Simulation summary

[r2SCAN+rVV10//rev-vdW-DF2] surface reaction CCHCH2CHCCHCHC_ads → CCHCHCHCCHCHC_ads + H_ads on single-crystal Pt(111) (remark: not checked against measurements): energy change of the surface reaction, each species adsorbed on its own = 0.10 eV
[r2SCAN+rVV10//rev-vdW-DF2] the reaction CH3OH* → CH2OH* + H* on Ru(0001) precovered with 5.9 O per nm², 1.02 nm² cell (remark: the same calculation in rev-vdW-DF2 missed its lab check on clean surfaces' barriers; the barrier may be too high, as the path starts above the reactants' lowest state): energy barrier for the surface reaction from the adsorbed initial state = 1.09 eV, E_a of the reverse step, with the products adsorbed apart as the reference = 0.56 eV, difference in gas-referenced transition-state energy between the covered and clean surfaces (covered − clean) = 0.16 eV
[HSE] wurtzite AlN (space group P63mc), H_i–Zr_Al pair, charge +1, spin 1/2, about Cs symmetry, nucleus: Zr with 5 N at 2.04 to 2.90 Å and 1 H at 2.09 Å, part of the defect, 2.09 Å from the atom with the most spin (remark: this charge is never the stable one; the sign means little, as η is near 1): e²qQ/h (⁹¹Zr) = -24.9 MHz, quadrupolar asymmetry parameter η_Q = 0.93
[r²SCAN] Sn4AuNi2 (space group R-3m) (remark: not checked against measurements): ρλ along the a axis at constant λ = 10.5 ×10⁻¹⁶ Ω m², ρλ along the c axis at constant λ = 24.1 ×10⁻¹⁶ Ω m², (ρ₀λ)_avg, average over transport directions, constant mean free path = 13.0 ×10⁻¹⁶ Ω m²
[r2SCAN+rVV10] a free-standing (001) film of 6 cation layers cut from monoclinic (P21/c) HfO2, 2×1 cell, bare, doped with 1 Zr for Hf per 53 Å² cell, dopants in the middle layers (remark: not checked against measurements; the k-mesh can miss a band edge): ionization energy averaged over both surfaces = 7.39 eV, depth of the conduction band minimum below the vacuum level, averaged over both faces = 3.23 eV, theoretical band gap E_g (counting any surface states) = 4.17 eV
[HSE] alpha-Al2O3 (space group R-3c), Na_Al, N↑ − N↓ equivalent to 2 μB at q = 0 and 1 μB at q = -1 (remark: the carrier changes its orbital on the way; such barriers missed their lab check, and real ones can be far lower): hole capture barrier from Marcus theory (initial charge state -1) = 0.00 eV
[HSE06-D3(BJ)//r2SCAN+rVV10] α-cristobalite SiO2 cut along the (101) plane and hydroxylated to 4.9 Q³ Si–OH groups per nm², etch step (*NH)SiF3 + HCl(g) → *NH2 + SiClF3(g) (HCl breaking the last Si-N back bond), lateral cell size: 1.63 nm² (remark: r2SCAN+rVV10 missed its lab check on barriers; a higher saddle may lie on the way; the reference surface relaxed to a lower form; the saddle covers only a later part of the step; the saddle covers only part of the step): transition-state energy relative to the adsorbed products = 0.12 eV
[r2SCAN+rVV10] clean (110) surface of tantalum, Si atom (in C4H12NSi; bonded to N and 2 C, and to 3 Ta of the surface) of reacted SiMe2(NMe2)2 (split into C4H12NSi (on Ta), C2H5N (on Ta) and H (on Ta)), surface coverage 0.81 nm⁻² (remark: other products may be lower): d_Si-N = 1.86 Å, distance from Si to its nearest bonded C neighbour = 1.89 Å, longest Si–C bond length = 1.91 Å, shortest Si–Ta bond length to the surface = 2.72 Å, d_max(Si–Ta) to the surface = 2.80 Å, perpendicular height above the outermost heavy atom of the adsorbate-free substrate = 2.2 Å
[r²SCAN] amorphous In-Ga-Zn oxide (In:Ga:Zn = 1:3:6), Zn atom (bonded to 4 O; to 5 O without the defect; 2.27 Å from the defect) at an O vacancy (charge +2; the missing O was bonded to 1 In, 1 Ga and 2 Zn; nearest metals Ga at 2.2 Å, Zn at 2.2 Å, Zn at 2.3 Å, In at 2.5 Å and Zn at 2.9 Å) (remark: such values missed their lab check; a learned potential made the glass): ⁶⁷Zn quadrupolar coupling constant C_Q = 33.9 MHz, η_Q = 0.21
[RPBE ΔSCF on r2SCAN+rVV10 geometries] bare Pd(111), C atom (in C2H5; bonded to 2 H and C, and to Pd of the surface; one of 2 alike) of reacted GaEt3 (split into C2H5Ga (on Pd) and 2 × C2H5 (on Pd)), coverage 0.95 per nm² (remark: not checked against measurements; other products may be lower): core-level C 1s binding-energy shift (relative to C bonded to 2 H, C and Ga in gaseous GaEt3, after adding the adsorbate-free surface's work function) = -1.14 eV
[LAK on r2SCAN geometries] amorphous In-Ga oxide (In:Ga = 1:5), O atom (bonded to 3 Ga at 1.84 to 1.92 Å), defect-free, quenched sample 6 (remark: such values missed their lab check; a learned potential made the glass): nuclear quadrupole coupling constant C_Q of ¹⁷O = 5.97 MHz
[r²SCAN] CoSi2 (space group Fm-3m), Sb on Si's site near Si on Co's site (remark: probably only metastable against splitting into two defects): Ω_rel (supercell size: 192 sites) = 18.5 Å3, separation between the defect atom and its nearest Co neighbour = 2.38 Å, QTAIM charge of the Sb defect atom = 0.25 e